Calculated properties

With mBEEF, we obtain for a neutral rhodium-on-copper antisite defect (4-fold site) in Rh$_3$Cu$_3$S$_8$ (R$\bar{3}$m, #166) (28-atom cell, from the pure elements) (remark: doubtful: it includes the strain energy of another functional's geometry) a formation enthalpy of -0.18 eV.
With rev-vdW-DF2, we obtain for a neutral arsenic vacancy in B$_2$PAs (Cm, #8) (under +1.2% of biaxial strain in the (10-10) plane ({211} on the underlying cubic axes), 36-atom cell, from the pure elements) (remark: doubtful: it includes the strain energy of another functional's geometry) a formation enthalpy of 5.08 eV.
Calculations on a neutral germanium vacancy (site 5 of 7) in Ge$_{13}$C (I$\bar{4}$m2, #119) (28-atom cell, C-rich) with PBEsol yield a formation enthalpy of 2.36 eV.
Calculations on a neutral zinc vacancy in LaZnSbO (R$\bar{3}$m, #166) (32-atom cell, from the pure elements) with SevenNet-0+D3(BJ) (machine-learned potential) yield a formation enthalpy of 0.80 eV.